First-principles data

LDA gives In2BP3 (space group I-4m2) (-3% uniaxial strain along [001]) a calculated band gap of 0.22 eV.